First-principles data

At the DFT (r2SCAN) level, V$_3$W$_3$Mo$_2$ [Immm, No. 71] shows an elastic shear modulus of 94.9 GPa, an elastic modulus (E) of 254 GPa, a transverse contraction ratio of 0.34, a density ρ of 12.6 g/cm^3, a K of 263 GPa and a universal anisotropy index A^U of 0.44.